subsurface Cl interstitial at the Al-terminated RuAl(100) surface, areal chlorine concentration 1.4 nm⁻², lowest-energy configuration with the atom 2.15–4.3 Å below the surface
functional: rev-vdW-DF2
remark: this method missed its lab check on pure metals
solution energy E$_{sol}$ of Cl relative to HCl(g) − ½ H$_{2}$(g) (E$_{sol}$ < 0 exothermic): 5.35 eV
E − E(Cl on surface): 7.34 eV

oxygen interstitial in the subsurface region of Rh(111), areal oxygen concentration 1.8 nm⁻², lowest-energy configuration with the atom 2.15–4.3 Å below the surface
functional: r²SCAN+rVV10 on rescaled rev-vdW-DF2 geometries
remark: the same calculation in rev-vdW-DF2 missed its lab check on pure metals; the slab may have a lower magnetic state
E$_{abs}$ (O reference: H$_{2}$O(g) − H$_{2}$(g), exothermic if < 0): 3.46 eV
E − E(O on surface): 3.33 eV

subsurface S interstitial at the Si-terminated CoSi$_{2}$(111) surface, areal sulfur concentration 2.0 nm⁻², lowest-energy configuration with the atom 2.58–5.16 Å below the surface
functional: r²SCAN+rVV10 on rescaled rev-vdW-DF2 geometries
remark: the same calculation in rev-vdW-DF2 missed its lab check on pure metals; the thin clean slab is slightly more stable with its upper planes slid; metastable, as a structure with a displaced host atom lies over 1 eV lower
E$_{abs}$ (S reference: H$_{2}$S(g) − H$_{2}$(g), exothermic if < 0): 3.66 eV
E − E(S on surface): 4.79 eV

carbon interstitial in the subsurface region of Ir(111), areal carbon concentration 1.7 nm⁻², lowest-energy configuration with the atom 2.15–4.3 Å below the surface
functional: RPBE on rescaled rev-vdW-DF2 geometries
remark: the same calculation in rev-vdW-DF2 missed its lab check on pure metals
C incorporation energy referenced to gaseous CH$_{4}$ minus 2 H$_{2}$ (negative means exothermic): 3.78 eV
E − E(C on surface): 2.04 eV

carbon interstitial in the subsurface region of Pd(111), areal carbon concentration 1.7 nm⁻², lowest-energy configuration with the atom 2.15–4.3 Å below the surface
functional: RPBE on rescaled rev-vdW-DF2 geometries
remark: the same calculation in rev-vdW-DF2 missed its lab check on pure metals
C incorporation energy referenced to gaseous CH$_{4}$ minus 2 H$_{2}$ (negative means exothermic): 1.75 eV
E − E(C on surface): -0.36 eV

subsurface interstitial O under the Nb(110) surface, 1.6 O atoms/nm², most stable site 2.15 to 4.3 Å deep
functional: RPBE on rescaled rev-vdW-DF2 geometries
remark: the same calculation in rev-vdW-DF2 missed its lab check on pure metals
E$_{abs}$ (O reference: H$_{2}$O(g) − H$_{2}$(g), exothermic if < 0): -1.06 eV
E − E(O on surface): 1.08 eV

Ni/Si-terminated NiSi(111) with F in a subsurface interstitial position, axes b < a < c, 1.3 F atoms/nm², most stable site up to 2.15 Å deep
functional: r²SCAN+rVV10 on rescaled rev-vdW-DF2 geometries
remark: the same calculation in rev-vdW-DF2 missed its lab check on pure metals; a host atom moved far off its site; metastable, as a structure with a displaced host atom lies lower
solution energy E$_{sol}$ of F relative to HF(g) − ½ H$_{2}$(g) (E$_{sol}$ < 0 exothermic): 1.83 eV
E − E(F on surface): 3.84 eV

subsurface interstitial N under the Ru(0001) surface, 1.7 N atoms/nm², most stable site up to 2.15 Å deep
functional: r²SCAN+rVV10 on rescaled rev-vdW-DF2 geometries
remark: the same calculation in rev-vdW-DF2 missed its lab check on pure metals
E$_{abs}$(N) vs. NH$_{3}$(g) − 3/2 H$_{2}$(g) (exothermic if < 0): 2.00 eV
E − E(N on surface): 2.33 eV

subsurface interstitial H under the Si-terminated Mo3Si(110) surface, 1.5 H atoms/nm², most stable site up to 2.15 Å deep
functional: BEEF-vdW on rescaled rev-vdW-DF2 geometries
remark: the same calculation in rev-vdW-DF2 missed its lab check on pure metals
incorporation energy of H with μ_H = ½ E(H$_{2}$) (gas-phase molecule, negative if exothermic): 0.88 eV
E − E(H on surface): 0.82 eV

subsurface interstitial O under the ferromagnetic Co(0001) surface, most stable subsurface site within 2.15 Å of the surface, 2.1 O per nm²
functional: rev-vdW-DF2
remark: this method missed its lab check on pure metals
E$_{abs}$ (O reference: H$_{2}$O(g) − H$_{2}$(g), exothermic if < 0): 2.16 eV
E − E(O on surface): 2.54 eV

interstitial O in the subsurface of Si-terminated C54-TiSi$_{2}$(111), axes a < b < c, 1.5 O atoms/nm², most stable site up to 2.15 Å deep
functional: RPBE on rescaled rev-vdW-DF2 geometries
remark: the same calculation in rev-vdW-DF2 missed its lab check on pure metals; the clean surface is partly reconstructed
E$_{abs}$ (O reference: H$_{2}$O(g) − H$_{2}$(g), exothermic if < 0): 1.16 eV
E − E(O on surface): 1.98 eV

subsurface interstitial B under the Mo(110) surface, 1.8 B atoms/nm², most stable site 2.15 to 4.3 Å deep
functional: RPBE on rescaled rev-vdW-DF2 geometries
remark: the same calculation in rev-vdW-DF2 missed its lab check on pure metals
E$_{abs}$(B) vs. BH$_{3}$(g) − 3/2 H$_{2}$(g) (exothermic if < 0): 0.59 eV
E − E(B on surface): 1.32 eV